At the r2SCAN+rVV10 level, (2×1)-reconstructed Ge(100) with OH/H-capped dimers (one of each per dimer, every OH on the same side of the row) after OH→Cl exchange of 0.8 per nm² (lateral cell area of 1.28 nm²) (remark: from a provisional projection) shows a baseline mean ICOHP per surviving Ge–Ge back bond, prior to modification, surface Ge that goes on to bond 1 added Cl of -5.10 eV and a mean ICOHP of the intact Ge–Ge back bonds after modification, for surface Ge bonded to 1 added Cl of -5.06 eV.